| crystal | space group | case | theory | average nearest-neighbour interatomic distance [Å] | geometric slab thickness excluding atomic radii [Å] | minimum atomic pair distance r$_{min}$ [Å] |
|---|---|---|---|---|---|---|
| CrAg8 | I4/mmm | (001) surface, 6.1 Å film | r²SCAN | 2.866 | 4.087 | 2.863 |